Computed values

A neutral missing Mn atom in normal spinel MnGa2O4 (periodic cell with 28 atoms) was studied in DFT-PBE (remark: doubtful: the moment doesn't fit the electron count, so bands are partly filled on this k-mesh), where its total spin moment per cell equals 5.995 μB and its highest spin moment of any atom equals 4.231 μB.
Within r²SCANh, Ge substituting for P (site 1 of 2) in In3P2As [P3m1] (25% Ge) (remark: doubtful: a missing or small moment may come from starting with too little spin, or none) is found to have a total spin moment per cell of 0.000 μB and a highest spin moment of any atom of 0.000 μB.
Within DFT-PBE, Ga at the Cd position in alpha-CdSO4 [Pmn21, #31] (1 out of 4) (remark: doubtful) is found to have a total spin moment per cell of 0.500 μB and a highest spin moment of any atom of 0.241 μB.
N substituting for O (site 1 of 4) in Lu2TaNbO8 [P2] (1 in 16) was studied in r²SCAN+rVV10, where its total spin moment per cell equals 1 μB and its highest spin moment of any atom equals 0.534 μB.
Ge at the Ga position (3-fold site) in FeGa3 [P42/mnm, #136] (4.17% Ge doping) was studied in DFT-PBEsol (remark: doubtful: the moment doesn't fit the electron count, so bands are partly filled on this k-mesh), where its total spin moment per cell equals 0.852 μB and its highest spin moment of any atom equals 0.270 μB.
Within DFT-PBEsol, N at the O position (site 2 of 4) in Ca2GeO4 [P21/c, #14] (1 out of 16) is found to have a total spin moment per cell of 1 μB and a highest spin moment of any atom of 0.541 μB.
Within WC, Mn substituting for Co in hcp Co [P63/mmc] (1 in 36) (remark: doubtful) is found to have a total spin moment per cell of 56.1 μB.
A neutral missing O atom (next to 1 Mg and 1 Nb) in 1:2 ordered perovskite Ba3MgNb2O9 (periodic cell with 30 atoms) was studied in DFT-PBEsol (remark: doubtful: the moment doesn't fit the electron count, so bands are partly filled on this k-mesh), where its total spin moment per cell equals 0.861 μB and its highest spin moment of any atom equals 0.236 μB.
Within PBE+D3(BJ), vanadium at the Cr position in CrO3 [Ama2, #40] (1 out of 8) is found to have a total spin moment per cell of 1 μB and a highest spin moment of any atom of 0.508 μB.
Within DFT-PBEsol, a neutral Sb vacancy in GdSb [Fm-3m] (32-atom cell) (remark: doubtful) is found to have a total spin moment per cell of 112.6 μB.
Within DFT-PBEsol, Hg at the Li position (site 1 of 2) in Li2H2SeO5 [P21, #4] (12.5% Hg doping) is found to have a total spin moment per cell of 1 μB.
Vanadium at the Ti position (site 1 of 2) in HfWTi2O8 [Pmm2, #25] (1 out of 4) was studied in hybrid DFT (HSE06), where its total spin moment per cell equals 5 μB and its highest spin moment of any atom equals 1.333 μB.
Within DFT-PBE, a neutral missing Ti atom in SrPbTi2O6 [Pmm2, #25] (periodic cell with 30 atoms) (remark: doubtful: the moment doesn't fit the electron count, so bands are partly filled on this k-mesh) is found to have a total spin moment per cell of 1.334 μB and a highest spin moment of any atom of 0.453 μB.
N substituting for O (next to 1 W) in WMoO6 [P4cc] (1 in 24) was studied in rSCAN (remark: doubtful), where its total spin moment per cell equals 1 μB.
Within DFT (r2SCAN), a neutral missing P atom (site 1 of 2) in MgSiP2O8 [Amm2, #38] (periodic cell with 24 atoms) is found to have a total spin moment per cell of 3 μB and a highest spin moment of any atom of 0.796 μB.
Within DFT (r2SCAN), N at the O position (site 5 of 5) in MgZn4O5 [Cm, #8] (6.67% N doping) is found to have a total spin moment per cell of 1 μB and a highest spin moment of any atom of 0.349 μB.
Within DFT (r2SCAN), Ba at the Cs position in CsKH2 [R-3m, #166] (1 out of 7) (remark: doubtful: the k-mesh, or the interpolation on it, may be too coarse) is found to have a total spin moment per cell of 0.383 μB and a highest spin moment of any atom of 0.015 μB.
Within DFT-PBEsol, a neutral H interstitial in MnZrO3 [R-3] (40-atom cell) is found to have a total spin moment per cell of 1 μB and a highest spin moment of any atom of 3.933 μB.
Within DFT-PBEsol, Mg substituting for Cu in delafossite LaCuO2 [R-3m] (1 in 8) is found to have a total spin moment per cell of 1 μB and a highest spin moment of any atom of 0.051 μB.
Within DFT-PBE, a neutral missing Ga atom in a sheet of GaGeTe (periodic cell with 24 atoms) (remark: doubtful) is found to have a total spin moment per cell of 0.333 μB and a highest spin moment of any atom of 0.064 μB.
C substituting for N (site 5 of 8) in GeSi5N8 [Pm] (12.5% C) was studied in WC, where its total spin moment per cell equals 1 μB and its highest spin moment of any atom equals 0.224 μB.
A neutral P vacancy in wurtzite BP [P63mc] (36-atom cell) was studied in DFT-PBE (remark: doubtful), where its total spin moment per cell equals 0.111 μB and its highest spin moment of any atom equals 0.019 μB.
Within DFT-PBE, a neutral missing Al atom (6-fold site) in Al2O3 [R3m, #160] (periodic cell with 35 atoms) is found to have a total spin moment per cell of 3 μB and a highest spin moment of any atom of 0.447 μB.
Within DFT (LDA), Te at the Br position (site 4 of 12) in NaLiNb2Br12 [Pc, #7] (1 out of 24) (remark: doubtful) is found to have a total spin moment per cell of 0.005 μB and a highest spin moment of any atom of 0.002 μB.